First-principles data

Crystal	System	Functional	Remark	Core-level O 1s binding energy (from the vacuum level of the adsorbate-free surface, calibrated to one measured line) [eV]	Core-level O 1s binding-energy shift (relative to the substrate's own line) [eV]
amorphous SiO2 with 4.1 OH groups/nm²	O atom (bonded to C and Hf; one of 3 alike) of intact adsorbed Hf(OMe)4, surface coverage 0.69 nm⁻²	HSE06 ΔSCF on r²SCAN+rVV10 geometries	its lab check passed, but had no case like this; one small patch, and a learned potential made the glass; the surface is metastable, as it has a lower form	536.74	-1.43
amorphous HfO2 with 6.7 OH per nm²	O atom (bonded to C and Al, and to Hf of the surface) of intact adsorbed AlMe2(OiPr), coverage 0.84 per nm²	HSE06 ΔSCF on r²SCAN+rVV10 geometries	its lab check passed, but had no case like this; one small patch, and a learned potential made the glass	535.87	1.52
hydroxylated α-Al2O3(0001) termination with 15.3 μ-OH/nm²	surface O atom (bonded to 2 Al, and to Ti of the adsorbate; level with the adsorbate-free surface's top heavy atom) beside the adsorbed product of the step O-H* + Ti(OiPr)4 → O-Ti(OiPr)3* + iPrOH, surface coverage 0.73 nm⁻²	PBEsol ΔSCF on r²SCAN+rVV10 geometries	its lab check passed, but had no case like this; the product may have lower forms	533.68	-0.66